Simulation summary

compound  symmetry  functional  average DOS within approximately ±0.4 eV of the Fermi level [states/eV per atom]  spin polarisation near the Fermi level [%]  largest single-site spin moment (m_max) [Bohr magnetons]
intermetallic Ta4Co7Ag  R-3m, No. 166  DFT-r2SCAN  1.059  -2.07  1.641